Calculated properties

GGA-PBEsol predicts that GaAl3N3Sb (space group Amm2) has a heat of formation of -0.48 eV per atom.